Calculated properties

According to r2SCAN shifted to the HSE06 gap, Na2Li2CeO4 (C2/m) has a refractive index at long wavelengths of 1.76, an electronic permittivity of 3.11, a refractive index at 589 nm of 1.80, a birefringence at long wavelengths of 0.133, a birefringence at 589 nm of 0.147 and a Abbe number of 29.

At the r2SCAN shifted to the HSE06 gap level, Na2RhH5 (Pnma, no. 62) shows a refractive index at long wavelengths of 2.02, an electronic permittivity of 4.07, a refractive index at 589 nm of 2.10, a birefringence at long wavelengths of 0.050, a birefringence at 589 nm of 0.067 and a Abbe number of 18.